* amorphous Al2O3 with 7.2 OH per 100 Å² of surface, dicarbonyl(methylcyclopentadienyl)(nitrosyl)molybdenum adsorbed on a full inhibitor layer of bis(dimethylamino)dimethylsilane (bound by SiMe2(NMe2)2 + H* → SiC4H12N* + C2H7N; 1.8 per nm²), 1.11 nm² periodic slab model: transition-state theory on rev-vdW-DF2//r2SCAN+rVV10 (remark: not checked against measurements; one patch of a glass that a learned potential made; the slab has a lower form; with estimated vibrations) decadic logarithm of the molecular desorption rate constant in s⁻¹ at 150 °C 12.8
* clean Ru(0001) surface, (cyclopentadienyl)tris(dimethylamido)hafnium adsorbed on a full inhibitor layer of thiophene (bound by thiophene → C4H4S*; 2.5 per nm²), less one molecule per cell,, 1.57 nm² periodic slab model: transition-state theory on rev-vdW-DF2//r2SCAN+rVV10 (remark: not checked against measurements; with estimated vibrations) decadic logarithm of the molecular desorption rate constant in s⁻¹ at 150 °C 11.0